Calculated properties

At the binary-encounter-Bethe (BEB) theory on G0W0 levels//ωB97X-D3(BJ) level, gaseous MnH (name: manganese monohydride) (remark: not checked against measurements; a ground state's spin is unsure) shows an electron-impact ionization rate constant (Maxwellian EEDF, Te = 2 eV) of 7.2e-16 m³/s, an electron-impact ionization rate constant (Maxwellian EEDF, Te = 3 eV) of 3.4e-15 m³/s, an electron-impact ionization rate constant (Maxwellian EEDF, Te = 5 eV) of 1.4e-14 m³/s and an electron-impact ionization rate constant (Maxwellian EEDF, Te = 10 eV) of 5e-14 m³/s. According to r2SCAN, an O atom (bonded to 3 Ga; 3.78 Å from the defect) at interstitial H (charge -1; as a hydroxyl; nearest metals Ga at 2.4 Å, Ga at 2.5 Å, Ga at 2.5 Å, Ga at 2.7 Å and Ga at 2.8 Å) in a-In-Ga-O (cation ratio In:Ga = 1:5) (remark: such values missed their lab check; a learned potential made the glass; metals trap two of the electrons, and in HSE06 such forms are almost never as stable as charge +1) has a ¹⁷O quadrupole coupling C_Q (eQV_zz/h) of 6.07 MHz and an asymmetry ηQ of the quadrupole coupling tensor of 0.30. According to harmonic transition-state theory on RPBE//rev-vdW-DF2, the surface reaction CH3CH2I_ads → CH3CHI_ads + H_ads on Ir(111) with 7.8 × 10¹⁴ cm⁻² of preadsorbed CO (surface cell area 1.03 nm²) (remark: the barrier may be too high, as the path starts above the reactants' lowest state; the layer rearranges into a higher form than its reference, and a lower one may exist) has a log10 γ (reaction probability per gas-phase collision with the surface, no blocking by the layer, 300 °C) of -27.8. According to HSE06, interstitial Ni in rhombohedral YOF (space group R-3m) (remark: a lower state may be missing; less sure for a partly filled d or f shell; a charge may not be stable; the carriers may be the host's own; the host's gap may be too narrow; this method missed its lab check) has a transition level ε(4+/3+) measured from the VBM of 0.18 eV and a transition level ε(4+/3+) measured down from the CBM of 6.46 eV. According to HSE06, Hf_Al-V_Al in wurtzite aluminum nitride (space group P6_3mc) (charge +1, spin 3/2, about Cs symmetry, nucleus: Hf with 4 N at 1.96 to 2.07 Å, part of the defect, 4.47 Å from the atom with the most spin) (remark: the ground state is unsure; the isotropic part lacks core polarization) has an A_iso(¹⁷⁷Hf) of -2.56 MHz and a ¹⁷⁷Hf anisotropic hyperfine parameter b (A∥ = a + 2b) of 0.30 MHz. According to r2SCAN, Li_Mg-V_O in magnesium oxide (MgO) (space group Fm-3m) (charge state -1) (remark: leaves out electrons in basins with no nucleus) has a mean Bader charge on 3 Mg atoms at 4.3 Å from the defect centre of 1.66 e. At the PW6B95-D3(BJ)//ωB97X-D3(BJ) level, the gas-phase abstraction Nb((CH3)3CN)(N(CH3)2)3 + CH3 → Nb(CH3C(CH2)(CH3)N)(N(CH3)2)3 + CH4 (remark: the same calculation in ωB97M-V missed its lab check on transition metals' reaction enthalpies) shows a reaction enthalpy ΔHr (298 K) of -9.1 kJ mol⁻¹. According to r2SCAN, an O atom (bonded to 2 Ga and 2 Zn; 3.52 Å from the defect) at an O vacancy (charge +2; the missing O was bonded to 1 Ga and 2 Zn; nearest metals Zn at 2.3 Å, Zn at 2.6 Å, Ga at 2.9 Å, Zn at 3.1 Å and Zn at 3.1 Å) in a-Ga-Zn-O (cation ratio Ga:Zn = 1:2) (remark: such values missed their lab check; a learned potential made the glass) has a ¹⁷O quadrupole coupling C_Q (eQV_zz/h) of 1.64 MHz and an asymmetry ηQ of the quadrupole coupling tensor of 0.66. At the PBEsol at r2SCAN's lattice level, Al_Zr-N_O in baddeleyite (zirconia) (charge +3, at a 3-fold site of O, C1 symmetry, local vibrational mode: the highest of 2, mainly a stretch of O-N) (remark: its lab check passed, but had no case like this) shows a harmonic vibrational frequency (72-site supercell, single k-point) of 1231 cm^-1. At the r2SCAN+rVV10 level, a C atom (in C5HF6O2; bonded to 3 F and C; C-F 1.32 to 1.41 Å, C-C 1.56 Å) of reacted hexafluoroacetylacetone (enol) (split into C5HF6O2 (on Hf and O) and H (on O)) on clean monoclinic HfO2(001) slab (θ = 0.95 nm⁻²) (remark: the surface is metastable, as it has a lower form; other products may be lower) shows a perpendicular height above the outermost heavy atom of the adsorbate-free substrate of 1.7 Å. At the HSE06 ΔSCF on r2SCAN geometries level, Se_S-H_i in 2H-molybdenum disulfide (2H polytype, at the measured lattice, charge -1, atom: S with 1 H at 1.44 Å and 3 Mo at 2.43 to 2.73 Å, 1.4 Å from the defect) (remark: such values missed their lab check, which had only other elements) shows a S 2p binding energy shift with respect to the pristine bulk of 0.05 eV. At the PBEsol on HSE06 geometries level, Os on Si's site in alpha-quartz SiO2 (space group P3221) (charge -1, spin 3/2, about C2 symmetry, nucleus: Os with 4 O at 1.93 to 1.94 Å, part of the defect and with the most spin) shows a Voronoi atomic spin population ρ of 2.117 electrons. At the HSE06 level, Mn on Ga's site next to Zn on Ga's site in wurtzite GaN (space group P63mc) (charge +1, spin 1, about Cs symmetry, nucleus: Ga with 4 N at 1.93 to 2.02 Å, 3.2 Å from the atom with the most spin, mean of 2 alike) (remark: the isotropic part lacks core polarization) shows a principal value of A(⁶⁹Ga) closest to zero of 24.2 MHz, an intermediate-magnitude principal value of the ⁶⁹Ga hyperfine tensor of 24.6 MHz and a principal value of A(⁶⁹Ga) with the greatest magnitude of 29.9 MHz. At the PBEsol on r2SCAN geometries level, cadmium impurity atoms dissolved in rhodium aluminide (RhAl) (space group Pm-3m) (chemical potentials bounded by the elemental phases or spontaneous vacancy formation, competing compounds not considered) (remark: the same calculation in r2SCAN missed its lab check) shows an equilibrium activation energy for diffusion by the Al vacancy mechanism, relative to its most stable site (Rh-rich limit) of 2.30 eV and an equilibrium activation energy for diffusion by the Al vacancy mechanism, relative to its most stable site (Al-rich limit) of 4.26 eV. According to HSE06, Sb_Se defect in a free-standing GaSe monolayer (remark: not checked against measurements) has a neutral formation energy referenced to solid Sb and solid Se of 2.38 eV. According to rev-vdW-DF2, the reaction HCOOH* → HCOO* + H* on Ru(10-15) precovered with 8.9 CO per nm² (1.35 nm² cell) (remark: the search may have missed a lower arrangement of the layer) has a stretched O-H bond length in the TS geometry (bond breaking) of 1.19 Å, an imaginary frequency of the transition state (magnitude, rigid slab) of 946 cm^-1, a net Bader charge of the adsorbate at the transition state of -0.17 e and a ZPE correction to Ea,fwd of -0.21 eV. According to PBE0-D3(BJ) on r2SCAN+rVV10 geometries, one Kr atom in amorphous SnO2 (at one cell's lowest site, centred 2 Å from the nearest atom of the undisturbed glass, closest contact Kr to O 2.74 Å) (remark: not checked against measurements; a learned potential made the glass; bonds of the glass change) has an insertion energy (from the gas phase, negative when bound) of 2.09 eV. According to ωB97X-D3(BJ), the transition state of the gas-phase ligand exchange Ru(EtCp)(dmpd) + AlCl3 → Ru(EtCp)Cl + Al(dmpd)Cl2 (singlet path, step 1 of 2; dmpd: 2,4-dimethylpentadienyl) has a magnitude of ν_imag of 128 cm^-1 and a net charge of the first reactant fragment from Hirshfeld population analysis of 0.41 e. According to HSE06 ΔSCF on r2SCAN geometries, an In atom (neighbours O at 2.12, 2.15, 2.15, 2.18 and 2.34 Å; nearest metal Zn at 2.99 Å) in amorphous multicomponent oxide with In, Ga and Zn cations in a mole ratio of 5:1:6 (melt-quench model no. 6, without defects) (remark: not checked against measurements; a learned potential made the glass) has an In 3d core-level binding energy shift relative to the In average in the defect-free film of -0.04 eV. According to PBEsol ΔSCF on r2SCAN+rVV10 geometries, a Cl atom (bonded to Mo, and to Si of the surface) of intact adsorbed MoO2Cl2 on bare Si(100), with buckled dimers (p(2×2)) (coverage 0.85 per nm²) (remark: its lab check passed, but had no case like this; at best metastable, as a reacted form is lower) has an EB(Cl 2p3/2) (adsorbate-free surface E_vac = 0, calibrated to one experimental line) of 204.62 eV. According to DD-r2SCAN, a Nb_Si center in 4H-silicon carbide (lowest formation energy configuration for each q) (remark: not checked against measurements) has a transition level ε(+/0) measured from the VBM of 2.22 eV, a pressure coefficient of the (+1/0) charge transition level with respect to the valence band edge of 9 meV/GPa and a pressure coefficient of the (+1/0) transition level relative to the conduction band, as depth below the CBM of -6 meV/GPa. At the r2SCAN level, wurtzite AlN alloyed with Ga and La at 4.17% and 4.17% of the cation sites, respectively (σ = 0, Al44Ga2La2N48 SQS (one configuration), lowest path found for P reversal of 48 f.u., no constraint on the path) (remark: not checked against measurements) shows a polarization switching barrier of 78.1 meV per formula unit. According to HSE06 on r2SCAN geometries, an O atom (bonded to 2 Ga and 1 Zn; 3.86 Å from the defect) at an O vacancy (charge 0; the missing O was bonded to 2 Ga and 1 Zn; nearest metals Ga at 1.3 Å, Ga at 1.5 Å, Zn at 3.1 Å, Ga at 3.9 Å and In at 3.9 Å) in InGaZnO4 in a low-density amorphous state at 5.24 g/cm³ (remark: such values missed their lab check; a learned potential made the glass) has a ¹⁷O quadrupole coupling C_Q (eQV_zz/h) of 5.57 MHz. At the r2SCAN+rVV10 level, one Ne atom on free-standing monolayer 1H-WSe2 with one Se vacancy in the upper face (remark: r2SCAN+rVV10 missed its lab check on the few such cases measured) shows a physisorption energy on the upper side, negative if bound of -0.089 eV.